DFT results

Task: estimate the HSE06 on r2SCAN geometries result for an O atom (bonded to 2 In and 1 Ga; 2.71 Å from the defect) at an O vacancy holding two H (charge 0; as two H on metals; the missing O was bonded to 2 Ga and 1 Zn; nearest metals Ga at 1.7 Å, Ga at 1.9 Å, Zn at 2.0 Å, Zn at 3.8 Å and In at 3.9 Å) in am-InGaZnO4 (remark: such values missed their lab check; a learned potential made the glass).
Answer: ¹⁷O quadrupolar coupling constant C_Q 4.46 MHz